Computed values

We ran PBEsol ΔSCF on r2SCAN+rVV10 geometries on a surface Mo atom (bonded to O and 10 Mo, and to 2 O of the adsorbate; 1.1 Å below the adsorbate-free surface's top heavy atom) beside reacted RuO4 (split into O3Ru (on Mo) and O (on Mo)) on (110) surface of molybdenum with a 2×1 superstructure of oxygen in threefold hollows at half-monolayer coverage (coverage 0.89 per nm²) (remark: its lab check passed, but had no case like this; other products may be lower) and found that its binding energy E_b of the molybdenum 3d5/2 level with respect to the Fermi energy after calibration to one experimental line is 228.37 eV and its molybdenum 3d5/2 core-electron binding energy shift (ΔCEBE) from the same level in the substrate is 0.48 eV.